DFT (PBEsol) gives In₃PAsSb [Imm2] a density ρ of 5.409 g/cm^3, a ⟨dNN⟩ of 2.640 angstrom, an a of 4.363 angstrom, a unit-cell parameter b of 4.364 angstrom, a lattice parameter c of 18.45 angstrom and an average distance from the In site to its 4 nearest neighbors of 2.671 angstrom.
PBE+D3(BJ) gives ScSb3Se2Te4 [R3m] a density ρ of 6.148 g/cm^3, a ⟨dNN⟩ of 2.895 angstrom, an a of 4.136 angstrom, a lattice parameter c of 59.00 angstrom and an average distance from the Sc site to its 6 nearest neighbors of 2.848 angstrom.
DFT (PBEsol) predicts that GaInTe₃ [C2/m] has a density ρ of 6.165 g/cm^3, a ⟨dNN⟩ of 2.779 angstrom, an a of 18.06 angstrom, a unit-cell parameter b of 4.301 angstrom, a lattice parameter c of 8.110 angstrom and a β (conventional cell) of 104.0 °.
DFT (PBEsol) predicts that AlTlPAs [Pmm2] has a density ρ of 5.662 g/cm^3, a ⟨dNN⟩ of 2.466 angstrom, an a of 4.100 angstrom, a unit-cell parameter b of 4.135 angstrom, a lattice parameter c of 5.835 angstrom and an average distance from the Tl site to its 4 nearest neighbors of 2.618 angstrom.
DFT (PBEsol) predicts that VZrCa₂O₆ [P4/mmm] has a density ρ of 4.293 g/cm^3, a ⟨dNN⟩ of 2.073 angstrom, an a of 3.967 angstrom, a lattice parameter c of 7.825 angstrom and an average distance from the Zr site to its 6 nearest neighbors of 2.015 angstrom.
DFT (PBEsol) gives galena (lead sulfide) (under uniaxial strain of +2.4% in the [001] direction) a density ρ of 7.577 g/cm^3, a ⟨dNN⟩ of 2.945 angstrom, a minimum distance from Pb to its nearest neighbors of 2.945 angstrom, a d_max from Pb to its first coordination shell of 3.023 angstrom and a ⟨ε⊥⟩ of -0.225 %. Experimentally, unstrained PbS (cubic, Fm-3m) has a density of 7.61 g/cm³.
DFT (PBEsol) gives tantalum (Ta) [Im3̄m] a density ρ of 16.97 g/cm^3, a ⟨dNN⟩ of 2.844 angstrom, an a of 3.284 angstrom and an average distance from the Ta site to its 8 nearest neighbors of 2.844 angstrom. In experiments on it, the density is 16.6 g/cm³ (cubic) and a = 3.3 Å (cubic).
DFT (PBEsol) predicts that K₃As₅O₉ [P31m] has a density ρ of 3.110 g/cm^3, a ⟨dNN⟩ of 1.914 angstrom, an a of 8.286 angstrom, a lattice parameter c of 5.711 angstrom and an average distance from the K site to its 7 nearest neighbors of 2.988 angstrom.
DFT (PBE) predicts that HfSi₂C₃ [P3m1] has a density ρ of 6.090 g/cm^3, a ⟨dNN⟩ of 1.953 angstrom, an a of 3.242 angstrom, a lattice parameter c of 16.22 angstrom and an average distance from the Hf site to its 4 nearest neighbors of 2.115 angstrom.
DFT (PBEsol) predicts that TiO2 [P3121] has a density ρ of 2.245 g/cm^3, a ⟨dNN⟩ of 1.808 angstrom, an a of 5.712 angstrom, a lattice parameter c of 6.273 angstrom and a d_min(Ti–any atom) of 1.808 angstrom. Experiment gives TiO2 (rutile, P42/mnm) a density of 4.25 g/cm³ (synthetic).
DFT-LDA predicts that AlGe₂TaO₆ [Fm3̄m] has a density ρ of 6.836 g/cm^3, a ⟨dNN⟩ of 2.026 angstrom, an a of 7.585 angstrom and an average distance from the Al site to its 6 nearest neighbors of 1.850 angstrom.
DFT (PBE) predicts that L12 tantalum trialuminide has a density ρ of 6.804 g/cm^3, a ⟨dNN⟩ of 2.827 angstrom, an a of 3.998 angstrom and an average distance from the Al site to its 12 nearest neighbors of 2.827 angstrom. In experiments on TaAl3 (I4/mmm), the density is 7.02 g/cm³ (298 K).